First-principles data

As4 In2 Sn1 Zn1 (I-42m), Ge incorporated on the As sublattice (Ge_As), 1 in 16 by DFT-HSE06 (remark: doubtful: the cell isn't fully relaxed) → calculated widest DOS gap near the Fermi level EF 0.220 eV, calculated occupied-unoccupied gap 0.000 eV
Cs2 K2 P3 Sb1 Zn4 (Cm) by DFT-r2SCAN → mass density 4.034 g/cm3, ⟨dNN⟩ 2.797 Å, lattice parameter along the a axis 23.27 Å, b-axis length 4.196 Å, c lattice constant 7.283 Å, β angle of the conventional unit cell 108.2 degrees